DFT results

When CaS2O6 (space group R3, No. 146) is calculated with SCAN+rVV10, the calculated E_g is 6.13 eV.
When the lithium zinc antimonide LiZnSb (space group F-43m, No. 216) is calculated with DD-r2SCANH, the calculated E_g is 1.47 eV.
When ordered Ta0.5Nb0.5W (space group P2/m, No. 10) is calculated with HSE06 hybrid DFT, the calculated E_g is 0.00 eV.
We ran r2SCAN+SOC on the zirconium titanium hafnium nitride Zr2TiHfN4 (space group P3m1, No. 156) and found that its calculated E_g is 0.00 eV.
When the strontium silicide SrSi (space group R-3m, No. 166) (on the lattice of SrAl) is calculated with HSE06 hybrid DFT, the calculated E_g is 0.00 eV.
We ran DD-r2SCANH on MgHgS2 (space group Pmc21) and found that its calculated E_g is 2.60 eV.
When NaSbSe2 (space group R-3m, No. 166) (-0.75% biaxial strain in the (11-20) plane) is calculated with Hartree-Fock, the calculated E_g is 5.76 eV. Measurements on unstrained NaSbSe2 (Fm-3m) find a band gap of 1.3 eV (298 K, approximate).
We ran HSEsol on intermetallic YCuAl (space group C2/m, No. 12) (on the lattice of YCuZn) and found that its calculated E_g is 0.00 eV.
When cubic CsHgCl3 (space group Pm-3m, No. 221) is calculated with HSE06 hybrid DFT (remark: doubtful), the calculated E_g is 0.65 eV.
When CaMg2N2O8 (space group P-3) is calculated with DD-RSH-CAM, the calculated E_g is 9.69 eV.
We ran evGW0@r2SCAN on the aluminum telluride AlTe (space group R-3m, No. 166) and found that its calculated E_g is 1.80 eV.
When ScSb2O4Cl (space group P4/mmm, No. 123) is calculated with Hartree-Fock, the calculated E_g is 8.16 eV.